Computed values

Calculations on Y2ZrIn2 (space group Immm) with r2SCAN yield an electron-phonon coupling constant λ of 0.503 and an electrons' mean free path at 300 K of 2.658 nm. Calculations on B2 CdY (space group Pm-3m, no. 221) with PBEsol yield an electron-phonon coupling constant λ of 0.426 and an electrons' mean free path at 300 K of 3.164 nm. Calculations on face-centered cubic elemental silver (+2% uniaxial strain along [110], other dimensions held) with r2SCAN yield an electron-phonon coupling constant λ of 0.155 and an electrons' mean free path at 300 K of 45.22 nm. Measurements on unstrained Ag (Fm-3m) find an electron–phonon coupling constant of 0.1 (empirical, from tunnelling, Tc and specific heat). With r2SCAN, we obtain for VWSiGe3 (space group Cm, no. 8) an electron-phonon coupling constant λ of 0.230 and an electrons' mean free path at 300 K of 9.279 nm. With r2SCAN, we obtain for WTi2Ge2Si4 (space group C222, no. 21) an electron-phonon coupling constant λ of 0.264 and an electrons' mean free path at 300 K of 12.93 nm. With r2SCAN, we obtain for HfTi2N3 (space group Immm, no. 71) an electron-phonon coupling constant λ of 0.860 and an electrons' mean free path at 300 K of 3.146 nm. With r2SCAN, we obtain for ordered Ta0.25Nb0.75Mo (space group Pmm2, no. 25) an electron-phonon coupling constant λ of 0.940 and an electrons' mean free path at 300 K of 1.978 nm. With r2SCAN, we obtain for Heusler InNi2Mg an electron-phonon coupling constant λ of 0.254 and an electrons' mean free path at 300 K of 15.50 nm. With PBEsol, we obtain for body-centered cubic tantalum metal an electron-phonon coupling constant λ of 0.949 and an electrons' mean free path at 300 K of 3.647 nm. Experiment gives it an electron–phonon coupling constant of 0.69 (empirical, from tunnelling, Tc and specific heat). With r2SCAN, we obtain for Hf2TiSi6 (space group C222) an electron-phonon coupling constant λ of 0.411 and an electrons' mean free path at 300 K of 8.380 nm. Calculations on RhPt (space group Pmmn, no. 59) with PBEsol yield an electron-phonon coupling constant λ of 0.446 and an electrons' mean free path at 300 K of 5.480 nm. With r2SCAN, we obtain for Au5Cu (space group Pmmm) an electron-phonon coupling constant λ of 0.219 and an electrons' mean free path at 300 K of 27.76 nm. Calculations on TiZrGe (space group Ima2) with r2SCAN yield an electron-phonon coupling constant λ of 0.292 and an electrons' mean free path at 300 K of 7.124 nm. With r2SCAN, we obtain for Cu4RhMo (space group F-43m, no. 216) an electron-phonon coupling constant λ of 0.951 and an electrons' mean free path at 300 K of 1.562 nm. With r2SCAN, we obtain for Al2CuAg (space group Cmme, no. 67) an electron-phonon coupling constant λ of 0.348 and an electrons' mean free path at 300 K of 12.21 nm. Calculations on Hf2MoPd (space group Fm-3m) with r2SCAN yield an electron-phonon coupling constant λ of 0.144 and an electrons' mean free path at 300 K of 16.98 nm.